Simulation summary

the study of a defect (r2SCAN+rVV10, against HSE06's band edges) predicts that interstitial H in Sc2TeS2 [Immm] has a ΔH_f of the defect at E_F = E_VBM + E_g/2 in its most favorable growth limit of 1.22 eV.